{"compound": "BiKS2", "space_group": "#166", "system": "sulfur-on-bismuth antisite (S_Bi)", "method": "r²SCAN+rVV10 with HSE06 band edges", "remark": "further charges may be stable", "(+/-) level relative to the valence band maximum [eV]": 1.11, "(+/-) level's depth below the conduction band minimum [eV]": 1.03}
{"compound": "W2As3", "space_group": "#12", "system": "(001)-oriented surface, WAs termination above As", "method": "r2SCAN", "γ_surf [J/m2]": 1.54}
{"compound": "Ta2B0.75Co0.25", "space_group": "#140", "system": "disordered solid solution", "method": "r2SCAN", "energy of mixing [meV atom⁻¹]": 36.4, "interaction parameter Ω [eV per shared site]": 0.583, "density ρ [g/cm3]": 15.15, "(V − V_Vegard)/V_Vegard [%]": 0.5}
{"compound": "WSrBa2O6", "space_group": "#12", "system": "nitrogen replacing oxygen (N_O), site 8j at 0.04 0.27 0.32", "method": "DD-RSH-CAM", "remark": "further charges may be stable", "(3+/2+) level relative to the valence band maximum [eV]": 1.73, "(3+/2+) level's depth below the conduction band minimum [eV]": 3.88, "(2+/+) level relative to the valence band maximum [eV]": 2.88, "(2+/+) level's depth below the conduction band minimum [eV]": 2.73, "(+/-) level relative to the valence band maximum [eV]": 2.98, "(+/-) level's depth below the conduction band minimum [eV]": 2.63}
{"compound": "SrGeO3", "space_group": "#2", "system": "arsenic replacing germanium (As_Ge), site 2i at 0.24 0.2 0.86", "method": "r²SCAN with HSE06 band edges", "zero-phonon line (ZPL) for hole capture at q = -1 [eV]": 3.24, "dFC (hole capture, initial charge state -1) [eV]": 1.47, "mean phonon energy of the q → q + 1 hole-capture transition with q = -1 [meV]": 47, "S (Huang–Rhys, lower bound) for h⁺ capture at q = -1": 31.6, "ΔEb (classical, nonradiative hole capture, q = -1) [eV]": 0.54, "PL band maximum ħω_max for radiative capture of a VBM hole in charge state -1 [eV]": 1.77}
{"compound": "Y3ONS2", "space_group": "C2/m", "system": "Y vacancy, site 4i at 0.2 0 0.67", "method": "r²SCAN with HSE06 band edges", "unpaired electron number in the q = -3 state": 0.00}
{"compound": "zinc-blende GaAs", "space_group": "#216", "system": "arsenic–tellurium complex (As_Ga–Te_As)", "method": "r2SCAN", "(+/0) level relative to the valence band maximum [eV]": 1.04}
{"compound": "BaAs2O6", "space_group": "C2/c", "system": "interstitial Ba", "method": "HSE06", "remark": "further charges may be stable", "(2+/0) level relative to the valence band maximum [eV]": 3.01, "(2+/0) level's depth below the conduction band minimum [eV]": 2.00}
{"compound": "InAu2Tm2", "space_group": "#127", "system": "(201)-oriented surface, Au termination above Tm", "method": "r2SCAN", "tensile surface stress τ averaged over in-plane directions [N/m]": 0.8}
{"compound": "BiNbO4", "space_group": "P-1", "system": "neutral Bi vacancy, site 2i at 0.27 0.12 0.63, Bi-rich", "method": "r2SCAN", "formation energy of the unrelaxed defect [eV]": 8.82, "total magnetic moment change ΔM [μ_B]": 1}
{"compound": "GaSb", "system": "palladium diffusing interstitially, zinc-blende, neutral charge state", "method": "HSE06", "3D migration barrier [eV]": 0.33}
{"compound": "elpasolite Cs2NaBiF6", "space_group": "Fm-3m", "system": "(111) surface, ending in half a plane of Na over CsF3", "method": "r2SCAN", "γ_surf [J/m2]": 0.38}
{"compound": "alpha-PbO", "system": "thallium replacing lead (Tl_Pb)", "method": "HSE06", "remark": "further charges may be stable", "PL band width W(300 K) for electron capture by the 0 state [eV]": 0.42}
{"compound": "TlGd", "space_group": "#123", "system": "(001)-oriented surface, Tl termination above Gd", "method": "r2SCAN", "electron work function [eV]": 3.95}
{"compound": "SrCaCoP2O8", "space_group": "#2", "system": "(01-1)-oriented surface, 2 O termination above O", "method": "r²SCAN+U", "γ_surf [J/m2]": 0.43}
{"compound": "2H-AlN", "system": "calcium–yttrium complex (Ca_Al–Y_Al)", "method": "HSE06", "association energy for p-type limit, EF = Ev (> 0 is attractive) [eV]": -0.08, "association energy for EF = Ev + Eg/2 (> 0 is attractive) [eV]": -0.10, "association energy for n-type limit, EF = Ec (> 0 is attractive) [eV]": -0.10, "association energy for neutral defects (> 0 is attractive) [eV]": -0.05}